Simulation summary

PBEsol on HSE06 geometries run on α-quartz SiO2, C–Cu complex (C_Si–Cu_i), charge +2, spin 1/2, about C1 symmetry, nucleus: O with 1 Si at 1.61 Å and 1 Cu at 1.80 Å, 1.8 Å from the atom with the most spin (remark: the sign means little, as η is near 1) finished: CQ(¹⁷O) = -5.18 MHz
r2SCAN on HSE06 geometries run on monoclinic HfO2, Na on the Hf site, charge -2, spin 1/2, about C1 symmetry, nucleus: O with 1 O at 2.15 Å and 4 Hf at 2.19 to 2.31 Å, 2.15 Å from the atom with the most spin (remark: this charge is never the stable one) finished: CQ(¹⁷O) = -4.26 MHz, site spin magnetisation (Voronoi-cell integration) = 0.279 electrons